Crystal, Space group, Method, Result
Ca2IrAu3Ga4, "P-4m2, tetragonal", DFT-r2SCAN, Ga 4p electron count per atom (filled states) 2.5; band center ε_4p − E_F of occupied Ga states -3.38 eV
La2W3O12, C2/c, DFT-r2SCAN, m* of holes at 9° from the a-axis 3.6 mₑ; hole effective mass m_h* at 9° from the (001) normal 5.1 mₑ; hole effective mass along [010] 14 mₑ
Sr2Pd3Si5, "Ibam, orthorhombic", DFT-r2SCAN, Pd 4d electron count per atom (filled states) 9.3; band center ε_4d − E_F of occupied Pd states -3.98 eV; Si 3p electron count per atom (filled states) 3.0; band center ε_3p − E_F of occupied Si states -3.43 eV
RbNpBr6, "C2/m, monoclinic", r²SCAN+rVV10, V_zz(Rb) -0.49 ×10²¹ V/m²; rubidium electric field gradient (EFG) asymmetry parameter 0.60; magnitude of e²qQ/h at the Rb site 1.58 MHz; maximum rubidium nuclear quadrupole resonance (NQR) frequency 0.837 MHz